DFT results

crystal & system & functional & remark & result \\
\hline
an N dangling bond (backed by two Si and one Al) near the interface of Si3N4 on the polar faces of Al0.25Ga0.75N & 1.2 Å into the amorphous Si3N4 from interface 1, the metal face, (0001), of Al0.25Ga0.75N against Si3N4, total charge 0, reaction: N-H + H′2 → N-H′ + HH′ & HISS & one path at one site in one model; an end point may not be fully relaxed; more than one step, with one saddle converged; not checked against measurements & transition state (TS) energy with the non-interacting neutral passivated defect and H2 gas molecule as the reference 2.60 eV \\
O dangling bond (backed by one Si) near the interface of SiO2 on Si(001) & 3.8 Å into the amorphous SiO2 from interface 1, total charge 0, reaction: O-H + H′2 → O-H′ + HH′ & HISS & one path at one site in one model; the same calculation in HSE06 missed its lab check & transition state (TS) energy with the non-interacting neutral passivated defect and H2 gas molecule as the reference 3.11 eV; energy of the final state with respect to the neutral passivated site alone and a free H2 molecule 0.03 eV \\
Ga3≡N• dangling bond near the Si3N4/polar GaN interfaces & 0.8 Å into the GaN from interface 2, the N face, (000-1), of GaN against Si3N4, total charge 0, reaction: N-H + H′2 → N-H′ + HH′ & HSE06 & one path at one site in one model; an end point may not be fully relaxed; more than one step, with one saddle converged; not checked against measurements & transition state (TS) energy with the non-interacting neutral passivated defect and H2 gas molecule as the reference 1.29 eV \\
an O dangling bond (backed by one Si) near the interface of SiO2 on Si0.75Ge0.25(001) strained to Si & 5.3 Å into the amorphous SiO2 from interface 1, total charge 0, reaction: O-H + H′2 → O-H′ + HH′ & HSE06 & one path at one site in one model; this method missed its lab check & transition state (TS) energy with the non-interacting neutral passivated defect and H2 gas molecule as the reference 2.97 eV \\
N dangling bond bonded to three Ga in the Al2O3/Al0.25Ga0.75N(0001) interfacial region & 1.0 Å into the Al0.25Ga0.75N from interface 2, the N face, (000-1), of Al0.25Ga0.75N against Al2O3, total charge 0, reaction: N-H + H′2 → N-H′ + HH′ & HSE06 & one path at one site in one model; more than one step, with one saddle converged; not checked against measurements & transition state (TS) energy with the non-interacting neutral passivated defect and H2 gas molecule as the reference 2.90 eV \\
silicon dangling bond back-bonded to one oxygen and two germanium atoms near the interface of HfO2/SiO2 on Si0.75Ge0.25(001) biaxially strained to match silicon & 0.4 Å into the Si0.75Ge0.25 from interface 4, the lower (001) face of Si0.75Ge0.25 against SiO2, total charge 0, reaction: Si-H + H′2 → Si-H′ + HH′ & r2SCAN+rVV10 & one path at one site in one model; the same calculation in HSE06 missed its lab check & transition state (TS) energy with the non-interacting neutral passivated defect and H2 gas molecule as the reference 2.07 eV; energy of the final state with respect to the neutral passivated site alone and a free H2 molecule -0.27 eV \\
a Si dangling bond (backed by two Si and one O) near the interface of HfO2/SiO2 on Si(001) & 0.6 Å into the Si from interface 1, the upper (001) face of Si against SiO2, total charge 0, reaction: Si-H + H′2 → Si-H′ + HH′ & HISS & one path at one site in one model; more than one step, with one saddle converged; the same calculation in HSE06 missed its lab check & transition state (TS) energy with the non-interacting neutral passivated defect and H2 gas molecule as the reference 2.51 eV \\
Si dangling bond back-bonded to two Si and one O near the HfO2/Si(001) interface & 0.6 Å into the Si from interface 2, the lower (001) face of Si against HfO2, total charge 0, reaction: Si-H + H′2 → Si-H′ + HH′ & HSE06 & one path at one site in one model; this method missed its lab check & transition state (TS) energy with the non-interacting neutral passivated defect and H2 gas molecule as the reference 2.20 eV \\